[r2SCAN] (1 1 2) tetragonal hafnium zirconium oxide Hf3ZrO8 surface (I-42m, tetragonal): γ_surf = 1.4 J/m2
[r²SCAN+U] orthorhombic cobalt chromium oxide CoCrO4 (Cmcm, orthorhombic): thermal-conductivity-weighted median phonon mean free path Λ50 at 300 K (Boltzmann transport, r2SCAN with Hubbard U) = 29.7 nm, 4-phonon to total scattering rate ratio τ_4ph⁻¹/τ_tot⁻¹ for heat-carrying modes (phonon BTE, r2SCAN+U, 300 K) = 6.4 %
[vdW-DF-cx] rhombohedral TaBSe (R-3m, rhombohedral): density = 10.11 g cm⁻³, energy above the convex hull of competing phases = -59 meV per atom, total density of states (TDOS) at EF = 0.19 per eV per atom
[r²SCAN, from the optical spectrum] hexagonal vanadium gallium carbide V2GaC (P6_3/mmc, hexagonal): Drude plasma frequency = 3.98 eV
[r2SCAN] (01-12) trigonal strontium tin oxide Sr9Sn3O2 surface (P-3m1, trigonal): E_vac − E_VBM = 2.0 eV
[r2SCAN] Li2Mg3Ti6O16 (P21): total magnetic moment per atom = 0.0 Bohr magnetons per atom
[r2SCAN] CuGeAsS (Pmn21): total magnetic moment per atom = 0.0 Bohr magnetons per atom
[r2SCAN] tetragonal zinc manganese tin oxide ZnMnSnO4 (P4_122, tetragonal): mean atomic volume = 12 Å³ per atom